Computed values

At the HSE06 level, SrSiO3 in P212121 shows a calculated energy gap of 6.5 eV.
According to PBEsol, with HSE06's band energies, corundum-type indium oxide in R-3c, no. 167 (carriers: electrons) has a relative contribution of acoustic phonons to the resistivity for conduction electrons, to the nearest 5 per cent of 0.00 % and a HSE06 electron DOS effective mass of 0.21 mₑ.
According to r2SCAN+rVV10, Ga3AlN4 in Pm has a G of 118 GPa and a Young's modulus E of 296 GPa.
At the r2SCAN+rVV10 level, the (110) surface of Tl3SiTe3 in P-1 shows an IP of 4.6 eV.
According to r²SCAN, a LaY3Sc4O12(001) slab in Pm, no. 6 has a specific surface energy of 1.4 J/m^2.
At the r²SCAN level, NiRhP6 in C2/m, no. 12 shows a ΔEf of -0.5 eV/atom.
According to HSE06, KTlGeTe5 in I4/mcm, no. 140 has a calculated energy gap of 0.2 eV.
At the HSE06 level, delafossite LaCuO2 in R-3m shows a calculated direct gap Eg^dir of 3.94 eV and a calculated band gap with SOC of 3.86 eV.
According to HSE06, Ba4MgSi2N6 in Fddd, no. 70 has an atomic volume of 17 A^3/atom.
At the a fit to the RPA's screening (on r2SCAN's bands) level, SrBi2O6 in P-31m, no. 162 shows a range-separation parameter of 1.32 Å⁻¹.
According to r2SCAN+U+rVV10, without spin-orbit coupling, averaged at 300 K, over all directions, wolframite-type manganese molybdate has an avg. mh* of 4.48 mₑ.
At the HSE06 level, Ca3LaP3 in P2_13, no. 198 shows a calculated direct gap Eg^dir of 1.89 eV and a calculated band gap with SOC of 1.86 eV.
At the RPBE level, Tm3AsS2 in Immm, no. 71 shows an E_ads(N) from RPBE of 0.64 eV.
According to r²SCAN, NbOs in Pm-3m, no. 221 has a D_calc of 14.71 g cm⁻³, an energy relative to competing phases of 98 meV atom⁻¹, an atomisation energy per atom of 7.43 eV/atom and a Fermi-level density of states of 1.03 per eV per atom.
According to r2SCAN+U, Ba2CeMnO5 in Imma, no. 74 has a D_calc of 5.88 g cm⁻³ and an energy relative to competing phases of 10 meV atom⁻¹.
At the r2SCAN (on a learned potential's structures, which DFT didn't relax again where its forces were small, with any size correction from that potential's own relaxations) level, M'-type gadolinium tantalate (remark: here with no correction for the supercell's size) shows an O vacancy migration barrier along the lowest-energy path of 0.93 eV.